amorphous InGaZnO4 (cooled at 3 K/ps), O atom (bonded to 2 In and 1 Ga; 3.45 Å from the defect) at an O vacancy (charge 0; the missing O was bonded to 3 Ga; nearest metals Ga at 1.7 Å, Ga at 1.9 Å, Ga at 2.4 Å, Ga at 2.8 Å and Zn at 3.3 Å) by DFT-r2SCAN (remark: not checked against measurements; a learned potential made the glass; with the core hole its sign may differ) => initial-state ΔBE(O 1s) vs. the O mean in the defect-free film -0.63 eV, initial-state oxygen 1s core-electron binding energy minus that of the same atom without the defect 0.23 eV
In-Ga-Zn oxide (amorphous, 3:2:1 metal atomic ratio), O atom (bonded to 3 In and 1 Ga; 2.46 Å from the defect) at interstitial H (charge -1; as a hydroxyl; nearest metals Zn at 2.3 Å, Ga at 2.5 Å, In at 2.7 Å, In at 2.7 Å and In at 2.7 Å) by HSE06 on r2SCAN geometries (remark: such values missed their lab check; a learned potential made the glass; it may ionize in a larger cell; metals trap two of the electrons, and in HSE06 such forms are almost never as stable as charge +1; includes a lasting rearrangement of the glass) => ¹⁷O quadrupole coupling constant (C_Q) -3.12 MHz
quartz (SiO2) (space group P3_221, trigonal), interstitial Na (Na(i)), net spin 0 μB at charge +1 and 1 μB at charge 0 by DD-r2SCAN (remark: one charge is never the lowest (negative U); one vibration describes it poorly; from an extrapolated curve; such barriers missed their lab check, and real ones can be far lower) => classical activation energy for electron capture at charge +1, from the CC diagram 0.42 eV, activation barrier for capture of an electron at charge +1, Marcus model 0.35 eV, Marcus-theory energy barrier to hole capture, initial charge 0 2.23 eV
amorphous Si3N4 at coverages of 4.3 NH2/nm² and 4.3 NH/nm² after conversion of one N-H* site to N-WF5* by WF6 with release of HF, H2 adsorbed, 1.16 nm² cell by transition-state theory on HSE06-D3(BJ)//r2SCAN+rVV10 (remark: not checked against measurements; one patch of a glass that a learned potential made; the precursor's own reaction is doubtful; the slab has a lower form) => Arrhenius activation energy for molecular desorption (250 °C) 0.01 eV, lg(k_des/s⁻¹), molecular desorption, T = 150 °C 12.7, lg(k_des/s⁻¹), molecular desorption, T = 250 °C 12.8, lg(k_des/s⁻¹), molecular desorption, T = 350 °C 12.8, lg(k_des/s⁻¹), molecular desorption, T = 450 °C 12.8
gaseous Mo(C4H6)⁻, sextet, anion of: (butadiene)molybdenum by ωB97X-D3(BJ) (remark: a ground state's spin is unsure) => shortest distance from the central molybdenum atom to a ligand carbon atom 2.294 Å, maximum Mo–C distance (central atom to ligand) 2.312 Å
Si(CH3)2 adsorbed on Cu(111) by RPBE//rev-vdW-DF2 (remark: the same calculation in rev-vdW-DF2 missed its lab check) => ΔE_form with CH4, SiH4 and H2 gases as the energy reference 1.03 eV
gas-phase reaction Ga(iPrCp) → Ga + iPrCp by CCSD(T)//PBE0-D3(BJ) (remark: not checked against measurements) => bond dissociation enthalpy (BDE) at 298 K 348.8 kJ mol⁻¹
amorphous Al2O3 film surface with an areal OH density of 7.2/nm², reaction B2H6 → B2H6* (in which its B-H bond parts), 1.11 nm² cell by r2SCAN+rVV10 (remark: one patch of a glass that a learned potential made; the slab has a lower form) => QTAIM charge of the reacting O atom at the transition state -1.36 e, QTAIM charge of the reacting B atom at the transition state 1.93 e, QTAIM charge of the reacting H atom at the transition state -0.58 e
gas-phase dissociative ionization e⁻ + Si(iBu)Cl2 → SiCl2 + iBu⁺ (rearranged) + 2 e⁻ by CCSD(T)//ωB97X-D3(BJ) (remark: not checked against measurements) => 0 K thermochemical limit for the reaction 8.52 eV
N2H4 adsorbed on Rh(111) precovered with 1.9 acac per nm², 1.57 nm² cell, acac: acetylacetonate by r2SCAN+rVV10//rev-vdW-DF2 (remark: the same calculation in rev-vdW-DF2 missed its lab check on clean surfaces; the slab's lower magnetic state isn't used) => surface binding energy of the adsorbate, E_b (negative if bound) -2.32 eV
isolated P atom on a single MoS2 layer by transition-state theory on PBEsol with r2SCAN+rVV10's prefactor (remark: the same calculation in r2SCAN+rVV10 missed its lab check on barriers) => site-to-site jump frequency per path along the easiest direction at 25 °C 1.6e+06 s⁻¹, site-to-site jump frequency per path along the easiest direction at 100 °C 2.2e+07 s⁻¹, site-to-site jump frequency per path along the easiest direction at 250 °C 4.4e+08 s⁻¹, site-to-site jump frequency per path along the easiest direction at 400 °C 2.3e+09 s⁻¹
GaN (space group P63mc), Al on Ga's site at the extrinsic stacking fault on (0001), charge 0 by HSE06 on r2SCAN geometries (remark: not checked against measurements) => segregation energy at the site closest to the fault plane (negative = bound) 0.019 eV, segregation energy at the lowest-energy site near the fault (negative = bound) 0.002 eV
zinc blende InP, interstitial H (H(i)), charge +1 by r2SCAN + T-matrix (remark: not checked against measurements; the defect's scattering is probably a little low; a weak resonance can come from the cell's size; rough, as an atom is too loosely held to be harmonic) => resonance frequency for phonon scattering 1.3 THz
pseudomorphic V on Ir(111) by r2SCAN+rVV10 (remark: this method missed its lab check on wetting) => formation energy per atom of monolayer 1 relative to the unstrained bulk metal (negative = wetting) -0.33 eV, energy cost per atom of growing monolayer 2 from strain-free bulk metal -0.14 eV, energy cost per atom of growing monolayer 3 from strain-free bulk metal 0.09 eV, difference in surface energy between the 1 ML-covered and clean substrate, film atoms referenced to the bulk metal -0.82 J m-2, E_b per atom at 1 ML vs. free atoms (positive = bound) 5.24 eV, subsurface burial energy of the first monolayer, per atom (negative if burial is favored) -1.14 eV
BF2 adsorbed on Mo(111) by rev-vdW-DF2 => shortest F–Mo bond length between adsorbate and surface 2.42 Å, shortest B–Mo bond length between adsorbate and surface 2.22 Å, d_F–B of the adsorbed species 1.39 Å
H2S adsorbed on the clean RuAl(110) surface, coverage 1.00 per nm², intact by RPBE (remark: at best metastable, as a reacted form is lower in r2SCAN+rVV10) => shortest bond from adsorbate S to surface Ru 2.35 Å
an isolated pair of neutral Mo and Bi atoms, lowest electronic state found, relative to the separate atoms by scalar-relativistic MP2 (remark: not checked against measurements; lacks spin-orbit coupling, which matters here) => V(r = 2 Å) 3.506 eV, V(r = 2.2 Å) 0.272 eV, V(r = 2.4 Å) -0.982 eV
an adlayer of atomic C on Ru/Si-terminated CsCl-type RuSi(110), 0.97 nm² cell by rev-vdW-DF2 (remark: the surface itself rearranges; at best metastable in rev-vdW-DF2) => electron work function at a surface coverage of 14.4 nm⁻² 4.94 eV, mean net charge per adsorbate from Bader analysis, coverage 14.4 per nm² -1.58 e
hydroxylated m-HfO2(-111) with terminal and bridging OH coverages of 2.3 and 2.3 nm⁻², N atom (in C7H12HfNO; bonded to 2 C and Hf, and to Hf of the surface) of the adsorbed product of the step O-Hf(C5H5)(NMe2)2* + H2O → O-Hf(C5H5)(NMe2)(OH)* + HNMe2 (earlier: HfCp(NMe2)3 binds at O-H and loses NMe2 as HNMe2), coverage 0.76 per nm² by HSE06 ΔSCF on r2SCAN+rVV10 geometries (remark: not checked against measurements; the product may have lower forms) => N 1s core-level shift relative to N bonded to 2 C and one Hf in gas-phase CpHf(NMe2)3 0.22 eV
gaseous SiCpCl3, name: trichloro(cyclopentadienyl)silane by binary-encounter-Bethe (BEB) theory on Hartree-Fock orbitals with an ωB97M-V threshold (remark: not checked against measurements) => ⟨σ_ion v⟩ for Maxwellian electrons at kT_e = 2 eV 4.9e-16 m³/s, ⟨σ_ion v⟩ for Maxwellian electrons at kT_e = 3 eV 3.9e-15 m³/s, ⟨σ_ion v⟩ for Maxwellian electrons at kT_e = 5 eV 2.7e-14 m³/s, ⟨σ_ion v⟩ for Maxwellian electrons at kT_e = 10 eV 1.4e-13 m³/s
a 2-atom Pd cluster on Si(111), with one CH3 on each top Si atom, unreacted with the surface by rev-vdW-DF2 (remark: the same calculation in r2SCAN+rVV10 missed its lab check; an atom lies within the surface; a lower flat form between the capping groups may have been missed; a much lower form may have been missed; rests on an intact structure that is metastable against reacting with the surface; a lower structure may have been missed; the heaped form may be barely stable, or a saddle) => energy of the heaped or upright form less the flat-lying form -0.74 eV
LaSi2 (space group I4_1/amd, tetragonal), vacancy on the La sublattice (V(La)) by DFT-r2SCAN => relaxation volume in a 216-site supercell -7.2 Å3, shortest vacancy–Si distance 3.09 Å
one H sitting in an O vacancy of amorphous Ga-Zn oxide having Ga:Zn = 1:1, charge +1, with H bonded to Zn at 1.65 Å, Ga at 1.78 Å, and 2.52 Å from the nearest O by DFT-r2SCAN (remark: a learned potential made the glass; this method's wavenumbers just missed their lab check) => wavenumber of the stiffest harmonic H mode 1564 cm⁻¹, Bader charge of H -0.46 e
N_O in amorphous In-Ga-Zn-O (In:Ga:Zn = 1:1:4), at an O site originally bonded to Ga at 1.84 Å, Ga at 1.88 Å, Zn at 2.02 Å, Zn at 2.25 Å, Fermi level at the conduction band minimum, against ½N2 and ½O2 by DFT-HSE06 (remark: a learned potential made the glass; not checked against measurements, and a related check on crystals missed; one site in one model) => energy required to form the defect in charge state +1 5.05 eV